When a (100)-oriented surface of intermetallic CaHf2Ir2 (I4/mmm, #139) (8.8 Å film) is calculated with r2SCAN+SOC, the computed electronic band gap is 0.00 eV.
When a (100)-oriented surface of HfGeO4 (P4/nbm, #125) (5.1 Å film) is calculated with r2SCAN+D3(BJ)-ATM, the E_surf is 1.09 J m⁻².